DFT results

When yttrium scandium indium nitride (YSc$_{2}$In$_{3}$N$_{6}$) in P3m1 (+1% (0001) biaxial strain) is calculated with GGA-PBEsol, the electron effective mass m* is 0.52 m₀.
When Ge$_{3}$Sb$_{2}$Se$_{3}$Te$_{3}$ in C2/m is calculated with GGA-PBE, the calculated band gap E$_{g}$ is 0.00 eV.